compound; symmetry; system; functional; remark; result
TiTa3NbC5; R3m; -2% uniaxial strain along [0001]; PBEsol; -; "density of states within about 0.2 eV of the Fermi level 0.286 states/eV per atom; energy relative to the unstrained cell 6.369 meV/atom; uniaxial stress, positive in tension -9.355 GPa"
As₂Se₃ (arsenic(III) selenide); #12; -; LDA; without LO-TO splitting; highest zone-center phonon frequency 242 cm⁻¹
Al4Te2SeS; P3m1; at 8 GPa; PBE+D3(BJ); -; change in volume -14.95 %
Bi₂Sb₄Te₉; #164; (0001) plane strained biaxially by -4.5%; r2SCAN+D3(BJ); -; strain normal to the (0001) plane 4.940 %